formula & symmetry & system & method & remark & heat of formation [eV/atom] \\
\hline
MgNaBO₃ & No. 15 & - & SevenNet-l3i5+D3(BJ) (machine-learned potential) & - & -2.49 \\
Sc2TaNbN4 & P3m1 & P3m1 order with 30% unlike pairs & GGA-PBE & - & -1.57 \\
sodium indium chloride (NaInCl₄) & No. 156 & - & LDA+SOC & - & -1.22 \\
ZrHfSi₂O₈ & No. 82 & - & GGA-PBE & - & -3.08 \\
barium calcium tantalum oxide (BaCaTa₂O₆) & No. 121 & - & GGA-PBEsol & - & -2.93 \\
Mo₃ReSSe₇ & No. 156 & - & rev-vdW-DF2 & doubtful: it includes the strain energy of another functional's geometry & -0.54 \\
HfSSe & P3m1 & - & r²SCAN & doubtful: it includes the strain energy of another functional's geometry & -1.68 \\
zinc iron telluride (ZnFeTe₂) & No. 47 & - & GGA-PBEsol & - & 0.09 \\
strontium vanadium tantalum oxide (Sr₂VTaO₆) & No. 87 & - & PBE+U & - & -3.28 \\
indium gallium antimonide (InGaSb₂) & No. 8 & - & PET-OMAD-S (machine-learned potential) & - & -0.09 \\
GaSiGe₂ & No. 1 & P1 ordering, 50% unlike pairs & MACE-MPA-0 (machine-learned potential) & - & 0.21 \\
NbAlCoNi & Pmmm & - & PET-OMat-S (machine-learned potential) & - & -0.28 \\
NbMo intermetallic & No. 166 & - & GGA-PBE & doubtful: it includes the strain energy of another functional's geometry & 0.27 \\
zinc tantalum oxide (Zn₂Ta₂O₇) & No. 227 & - & MACE-MPA-0+D3(BJ) (machine-learned potential) & - & -2.33 \\
Sn₃Si₄C₃Ge₄ & No. 160 & - & rVV10 & - & 0.38 \\
MgScCH & No. 123 & - & SevenNet-l3i5 (machine-learned potential) & - & -0.33 \\
TiSSe & P3m1 & - & PBE+D3(BJ) & - & -1.27 \\
PtPdAu₆ intermetallic & No. 123 & - & MACE-MPA-0 (machine-learned potential) & - & -0.02 \\
Ti₂Ru₃RhAl₂ intermetallic & No. 123 & - & GGA-PBE & - & -0.78 \\
calcium mercury copper oxide (Ca₃HgCu₂O₆) & No. 10 & - & r²SCAN & - & -1.82 \\
Al₆N₅As & No. 8 & - & r²SCAN & - & -1.27 \\
Cd₃Y₂In₃ intermetallic & No. 187 & - & r²SCAN & doubtful: it includes the strain energy of another functional's geometry & -0.13 \\
WMo2GeSi5 & Cm & - & revTPSS & doubtful: it includes the strain energy of another functional's geometry & -0.54 \\
thulium manganese antimonide (Tm₃Mn₃Sb₄) & No. 43 & - & GGA-PBE & - & -0.36 \\
C2Si3 & Cm & - & GGA-PBE & doubtful: it includes the strain energy of another functional's geometry & 0.08 \\
iron nitride (Fe₃N₄) & No. 227 & - & r²SCAN & doubtful: it includes the strain energy of another functional's geometry & 0.15 \\
bismuth cobalt sulfide (BiCoS₃) & No. 99 & - & rev-vdW-DF2 & - & -0.29 \\
NaBiHfTiO6 & F-43m & - & GGA-PBEsol & - & -2.45 \\
lanthanum bismuth aluminum oxide (LaBiAl₂O₆) & No. 155 & - & LDA & doubtful: it includes the strain energy of another functional's geometry & -3.14 \\
TaZrS4 & P-6m2 & - & PBE+D3(BJ) & - & -1.29 \\
Al2ZrO5 & Cmcm & - & MACE-MPA-0 (machine-learned potential) & - & -3.24 \\
Al₄NSb₃ & No. 65 & - & PET-OMat-S (machine-learned potential) & - & 0.33 \\